Simulation summary

We ran r²SCAN+rVV10 on SmTiO3Cl (space group C2/m) and found that its elongation of the equilibrium shape is 1.02, its flatness of the equilibrium shape is 1.507, its share of the equilibrium shape on its main form of face is 41 %, its mean surface energy of the equilibrium shape is 0.66 J/m², its formation energy of a 5 nm particle is -3.349 eV per atom and its sphericity of the equilibrium shape is 0.83.
When the (001) surface of HfMoN (space group P4/nmm) (sites: 2) is calculated with RPA, on RPBE's structures, the adsorption energy of CO in the RPA is -0.53 eV.
When K5Na3Ta3Nb5O24 (space group P1) is calculated with r2SCAN meta-GGA, the shear modulus is 48 GPa and the Young's modulus is 130 GPa.
When the (001) surface of Co4Ga3Ge (space group P4/mmm) is calculated with r2SCAN meta-GGA, the surface energy is 1.4 J/m2.